Simulation summary

We ran r²SCAN on Li3AgMn2F12 (P-3, no. 147) and found that its net moment is 0.33 μB per atom. We ran Tersoff (force field) on SiGe (P3m1) (+1.2% uniaxial strain along [11-20]) and found that its volume is 21.4 Å³ per atom. We ran r²SCAN+rVV10 on WReS4 (P-6m2, no. 187) (remark: doubtful: it includes the strain energy of another functional's geometry) and found that its energy of formation is -0.67 eV per atom. When MgCdHgS3 (P3m1) is calculated with HSE06@PBE, the theoretical smallest direct gap is 1.704 eV. We ran PBEsol on Cd2Zn3S3Te2 (R3m) (-1% biaxial strain in the (11-20) plane) and found that its lattice constant c is 50.58 Å, its density is 5.229 g/cm³, its mean distance to the nearest neighbour is 2.424 Å, its shortest distance from Cd to its first shell of neighbours is 2.483 Å, its longest distance from Cd to its first shell of neighbours is 2.776 Å and its strain normal to the (11-20) plane is 1.051 %. When W3ZrSe8 (Pmm2) (+1% uniaxial strain along [001]) is calculated with PBE+D3(BJ), the lattice constant a is 3.343 Å, the lattice constant b is 12.67 Å, the lattice constant c is 5.903 Å, the density is 8.462 g/cm³, the mean distance to the nearest neighbour is 2.557 Å and the shortest distance from Se to its first shell of neighbours is 2.544 Å. When ordered K0.5Na1.5Ga3 (I4mm, no. 107) ((001)-plane biaxial strain: +3%, cell clamped out of plane) is calculated with PET-MAD-S 1.6 (machine-learned potential), the energy relative to the unstrained cell is 11.67 meV/atom and the mean in-plane stress, positive in tension is 2.382 GPa. We ran HSE06 on beta-germanium telluride and found that its theoretical band gap is 0.35 eV. Experimentally, GeTe (amorphous) has an optical gap of 0.7 eV (298 K, Tauc gap).